Calculated properties

r²SCAN+rVV10//rev-vdW-DF2 gives chd (1,3-cyclohexadiene) adsorbed on Rh(100) (1.82 nm² cell, chd: 1,3-cyclohexadiene) (remark: not checked against measurements) a mean energy of adsorption per adsorbed species at 0.6 nm⁻² (more negative = stronger binding, zero = unbound) of -3.14 eV, a mean energy of adsorption per adsorbed species at 1.7 nm⁻² (more negative = stronger binding, zero = unbound) of -3.02 eV, a mean energy of adsorption per adsorbed species at 2.2 nm⁻² (more negative = stronger binding, zero = unbound) of -2.94 eV and a mean energy of adsorption per adsorbed species at 2.8 nm⁻² (more negative = stronger binding, zero = unbound) of -2.86 eV.